LAK with a full core hole on r2SCAN geometries predicts that an O atom (neighbours Ga at 1.90 Å (which has 4 O), Ga at 1.93 Å (4 O), Ga at 1.97 Å (4 O); 1.5 Å from the defect) at an O vacancy (charge +2; the missing O was bonded to 3 Ga; nearest metals Ga at 1.4 Å, Ga at 2.2 Å, Ga at 2.4 Å, Ga at 3.4 Å and Ga at 3.5 Å) in indium gallium oxide (amorphous, 1 In per 5 Ga) (1 eV broadening, energy scale calibrated to ZnO's measured peak) (remark: such values missed their lab check; a learned potential made the glass; the structure isn't a minimum in HSE06; includes a lasting rearrangement of the glass) has a photon energy at which the O K-edge absorption cross section first reaches 0.25 Mb of 532.63 eV, a center of gravity of the O K-edge absorption from 528 to 548 eV of 538.44 eV, an O K-edge XANES peak energy (peak 1 of 2) of 535.2 eV and an energy position of oxygen K-edge XANES peak 2 of 2 of 545.9 eV.

r2SCAN with a full core hole predicts that an O atom (neighbours Ga at 1.84 Å (which has 4 O), Ga at 1.88 Å (4 O), Ga at 1.98 Å (5 O), In at 2.53 Å (6 O); 2.4 Å from the defect) at an O vacancy (charge +2; the missing O was bonded to 1 In, 2 Ga and 1 Zn; nearest metals In at 2.1 Å, Zn at 2.3 Å, Ga at 2.4 Å, Ga at 2.4 Å and In at 2.8 Å) in amorphous oxide with a metal composition of In:Ga:Zn = 1:3:2 (1 eV broadening, energy scale calibrated to ZnO's measured peak) (remark: such values missed their lab check; a learned potential made the glass) has a photon energy at which the O K-edge absorption cross section first reaches 0.25 Mb of 533.18 eV, a center of gravity of the O K-edge absorption from 528 to 548 eV of 539.01 eV, an O K-edge XANES peak energy (peak 1 of 3) of 535.1 eV, an energy position of oxygen K-edge XANES peak 2 of 3 of 538.1 eV and an oxygen K-edge NEXAFS peak position (3rd peak out of 3) of 542.7 eV.

r2SCAN with half a core hole predicts that an O atom (neighbours Ga at 1.87 Å (which has 4 O), Zn at 1.95 Å (4 O), In at 2.07 Å (4 O); 3.2 Å from the defect) at an O vacancy (charge +2; the missing O was bonded to 1 In and 2 Ga; nearest metals In at 1.9 Å, Ga at 2.2 Å, Ga at 2.7 Å, Ga at 3.4 Å and Ga at 3.5 Å) in amorphous oxide with a metal composition of In:Ga:Zn = 3:2:1 (1 eV broadening, energy scale calibrated to ZnO's measured peak) (remark: such values missed their lab check; a learned potential made the glass; includes a lasting rearrangement of the glass) has a photon energy at which the O K-edge absorption cross section first reaches 0.25 Mb of 532.30 eV, a center of gravity of the O K-edge absorption from 528 to 548 eV of 538.67 eV, an O K-edge XANES peak energy (peak 1 of 3) of 535.3 eV, an energy position of oxygen K-edge XANES peak 2 of 3 of 544.4 eV and an oxygen K-edge NEXAFS peak position (3rd peak out of 3) of 547.3 eV.

r2SCAN with a full core hole predicts that an O atom (neighbours Zn at 1.96 Å (which has 4 O), Zn at 1.97 Å (4 O), Zn at 2.04 Å (4 O), Zn at 2.05 Å (4 O)) in gallium zinc oxide (amorphous, 1 Ga per 5 Zn) (defect-free, quenched sample 6, 1 eV broadening, energy scale calibrated to ZnO's measured peak) (remark: such values missed their lab check; a learned potential made the glass) has a photon energy at which the O K-edge absorption cross section first reaches 0.25 Mb of 532.15 eV, a center of gravity of the O K-edge absorption from 528 to 548 eV of 538.51 eV, an O K-edge XANES peak energy (peak 1 of 3) of 534.9 eV, an energy position of oxygen K-edge XANES peak 2 of 3 of 541.7 eV and an oxygen K-edge NEXAFS peak position (3rd peak out of 3) of 543.9 eV.

r2SCAN with half a core hole gives the mean spectrum of 8 random O atoms in gallium zinc oxide (amorphous, 1 Ga per 2 Zn) (defect-free, quenched sample 3, 1 eV broadening, energy scale calibrated to ZnO's measured peak) (remark: such values missed their lab check; a learned potential made the glass) a photon energy at which the O K-edge absorption cross section first reaches 0.25 Mb of 532.53 eV, a center of gravity of the O K-edge absorption from 528 to 548 eV of 539.10 eV and an oxygen K-shell absorption peak energy Ep (only peak) of 537.0 eV.

r2SCAN with a full core hole gives an O atom (neighbours Zn at 1.89 Å (which has 4 O), In at 2.12 Å (5 O), Zn at 2.13 Å (5 O), In at 2.32 Å (6 O)) in amorphous In-Zn oxide (In:Zn = 2:1) (defect-free, quenched sample 7, 1 eV broadening, energy scale calibrated to ZnO's measured peak) (remark: such values missed their lab check; a learned potential made the glass) a photon energy at which the O K-edge absorption cross section first reaches 0.25 Mb of 531.67 eV, a center of gravity of the O K-edge absorption from 528 to 548 eV of 538.20 eV, an O K-edge XANES peak energy (peak 1 of 3) of 533.7 eV, an energy position of oxygen K-edge XANES peak 2 of 3 of 536.4 eV and an oxygen K-edge NEXAFS peak position (3rd peak out of 3) of 546.1 eV.

r2SCAN with half a core hole predicts that an O atom (neighbours Ga at 1.84 Å (which has 4 O), Ga at 1.88 Å (4 O), In at 2.14 Å (6 O)) in amorphous oxide with a metal composition of In:Ga:Zn = 2:2:1 (defect-free, quenched sample 8, 1 eV broadening, energy scale calibrated to ZnO's measured peak) (remark: such values missed their lab check; a learned potential made the glass) has a photon energy at which the O K-edge absorption cross section first reaches 0.25 Mb of 532.11 eV, a center of gravity of the O K-edge absorption from 528 to 548 eV of 538.85 eV, an O K-edge XANES peak energy (peak 1 of 2) of 535.9 eV and an energy position of oxygen K-edge XANES peak 2 of 2 of 538.2 eV.

LAK with a full core hole on r2SCAN geometries predicts that an O atom (neighbours In at 2.10 Å (which has 6 O), In at 2.12 Å (5 O), In at 2.21 Å (6 O), Ga at 2.29 Å (5 O)) in amorphous In-Ga oxide (In:Ga = 2:1) (defect-free, quenched sample 5, 1 eV broadening, energy scale calibrated to ZnO's measured peak) (remark: such values missed their lab check; a learned potential made the glass) has a photon energy at which the O K-edge absorption cross section first reaches 0.25 Mb of 531.50 eV, a center of gravity of the O K-edge absorption from 528 to 548 eV of 538.73 eV, an O K-edge XANES peak energy (peak 1 of 4) of 533.6 eV, an energy position of oxygen K-edge XANES peak 2 of 4 of 536.6 eV, an oxygen K-edge NEXAFS peak position (3rd peak out of 4) of 539.7 eV and a 4th peak energy in O K-XANES (of 4 peaks) of 547.4 eV.

r2SCAN with half a core hole predicts that the mean spectrum of 8 random O atoms in amorphous oxide with a metal composition of In:Ga:Zn = 2:1:2 (defect-free, quenched sample 5, 1 eV broadening, energy scale calibrated to ZnO's measured peak) (remark: such values missed their lab check; a learned potential made the glass) has a photon energy at which the O K-edge absorption cross section first reaches 0.25 Mb of 531.74 eV, a center of gravity of the O K-edge absorption from 528 to 548 eV of 538.72 eV and an oxygen K-shell absorption peak energy Ep (only peak) of 535.8 eV.

r2SCAN with half a core hole predicts that an O atom (neighbours Zn at 1.98 Å (which has 4 O), In at 2.15 Å (4 O), In at 2.20 Å (5 O), In at 2.42 Å (6 O)) in low-density amorphous InGaZnO4 (5.24 g/cm³) (defect-free, quenched sample 5, rearranged to a lower form, 1 eV broadening, energy scale calibrated to ZnO's measured peak) (remark: such values missed their lab check; a learned potential made the glass) has a photon energy at which the O K-edge absorption cross section first reaches 0.25 Mb of 531.10 eV, a center of gravity of the O K-edge absorption from 528 to 548 eV of 538.32 eV, an O K-edge XANES peak energy (peak 1 of 3) of 532.6 eV, an energy position of oxygen K-edge XANES peak 2 of 3 of 537.0 eV and an oxygen K-edge NEXAFS peak position (3rd peak out of 3) of 542.7 eV.

LAK with a full core hole on r2SCAN geometries predicts that an O atom (neighbours Ga at 1.89 Å (which has 4 O), Ga at 1.91 Å (4 O), Ga at 1.91 Å (4 O)) in amorphous Ga-Zn oxide (Ga:Zn = 5:1) (defect-free, quenched sample 4, 1 eV broadening, energy scale calibrated to ZnO's measured peak) (remark: such values missed their lab check; a learned potential made the glass) has a photon energy at which the O K-edge absorption cross section first reaches 0.25 Mb of 533.37 eV, a center of gravity of the O K-edge absorption from 528 to 548 eV of 538.52 eV, an O K-edge XANES peak energy (peak 1 of 3) of 534.6 eV, an energy position of oxygen K-edge XANES peak 2 of 3 of 537.1 eV and an oxygen K-edge NEXAFS peak position (3rd peak out of 3) of 545.6 eV.

LAK with a full core hole on r2SCAN geometries gives an O atom (of a hydroxyl; neighbours In at 2.28 Å (which has 6 O), In at 2.41 Å (6 O), In at 2.48 Å (6 O); H at 0.965 Å; 0.97 Å from the defect) at interstitial H (charge +1; as a hydroxyl; nearest metals In at 2.7 Å, Zn at 2.7 Å, Zn at 2.8 Å, In at 2.8 Å and In at 2.9 Å) in amorphous oxide with a metal composition of In:Ga:Zn = 4:1:1 (1 eV broadening, energy scale calibrated to ZnO's measured peak) (remark: such values missed their lab check; a learned potential made the glass) a photon energy at which the O K-edge absorption cross section first reaches 0.25 Mb of 532.49 eV, a center of gravity of the O K-edge absorption from 528 to 548 eV of 538.67 eV, an O K-edge XANES peak energy (peak 1 of 2) of 534.6 eV and an energy position of oxygen K-edge XANES peak 2 of 2 of 536.0 eV.

LAK with a full core hole on r2SCAN geometries gives an O atom (neighbours Ga at 1.84 Å (which has 4 O), Ga at 1.88 Å (4 O), Ga at 2.00 Å (6 O)) in indium gallium oxide (amorphous, 1 In per 2 Ga) (defect-free, quenched sample 8, 1 eV broadening, energy scale calibrated to ZnO's measured peak) (remark: such values missed their lab check; a learned potential made the glass) a photon energy at which the O K-edge absorption cross section first reaches 0.25 Mb of 532.90 eV, a center of gravity of the O K-edge absorption from 528 to 548 eV of 538.67 eV, an O K-edge XANES peak energy (peak 1 of 3) of 535.3 eV, an energy position of oxygen K-edge XANES peak 2 of 3 of 538.2 eV and an oxygen K-edge NEXAFS peak position (3rd peak out of 3) of 539.9 eV.

LAK with a full core hole on r2SCAN geometries predicts that an O atom (neighbours Ga at 1.88 Å (which has 4 O), Ga at 1.88 Å (4 O), Ga at 1.97 Å (5 O)) in gallium zinc oxide (amorphous, 1 Ga per 1 Zn) (defect-free, quenched sample 5, 1 eV broadening, energy scale calibrated to ZnO's measured peak) (remark: such values missed their lab check; a learned potential made the glass) has a photon energy at which the O K-edge absorption cross section first reaches 0.25 Mb of 532.91 eV, a center of gravity of the O K-edge absorption from 528 to 548 eV of 538.50 eV and an oxygen K-shell absorption peak energy Ep (only peak) of 535.2 eV.

r2SCAN with a full core hole gives an O atom (neighbours Ga at 1.86 Å (which has 5 O), Ga at 1.87 Å (5 O), Ga at 1.94 Å (5 O); 2.64 Å from the defect) at an O vacancy (charge 0; the missing O was bonded to 1 In, 1 Ga and 1 Zn; nearest metals In at 2.3 Å, Zn at 2.3 Å, Ga at 2.6 Å, Ga at 2.6 Å and Zn at 3.2 Å) in amorphous oxide with a metal composition of In:Ga:Zn = 1:4:1 (1 eV broadening, energy scale calibrated to ZnO's measured peak) (remark: such values missed their lab check; a learned potential made the glass; it may ionize in a larger cell; includes a lasting rearrangement of the glass) a photon energy at which the O K-edge absorption cross section first reaches 0.25 Mb of 532.29 eV, a center of gravity of the O K-edge absorption from 528 to 548 eV of 539.63 eV, an O K-edge XANES peak energy (peak 1 of 3) of 534.0 eV, an energy position of oxygen K-edge XANES peak 2 of 3 of 536.8 eV and an oxygen K-edge NEXAFS peak position (3rd peak out of 3) of 542.2 eV.

r2SCAN with half a core hole gives an O atom (neighbours Ga at 1.83 Å (which has 4 O), Ga at 1.85 Å (4 O), Ga at 2.01 Å (5 O)) in Ga2O3 in the amorphous state (defect-free, quenched sample 8, 1 eV broadening, energy scale calibrated to ZnO's measured peak) (remark: such values missed their lab check; a learned potential made the glass) a photon energy at which the O K-edge absorption cross section first reaches 0.25 Mb of 533.19 eV, a center of gravity of the O K-edge absorption from 528 to 548 eV of 539.42 eV, an O K-edge XANES peak energy (peak 1 of 2) of 535.1 eV and an energy position of oxygen K-edge XANES peak 2 of 2 of 538.9 eV.